Simulation summary

| compound | symmetry | theory | net magnetization [μB per atom] |
|---|---|---|---|
| W2Si3As3Se4 | P-6 | r2SCAN+D4 | 0.00 |